Calculated properties

At the r2SCAN+rVV10 level, the added Mo atom (originally bonded to 4 Mo) carrying 3 acac on Mo(110) with an adatom (1.75 nm² cell) (remark: a state may be metastable) shows a number of the Mo atom's remaining bonds to the surface of 4.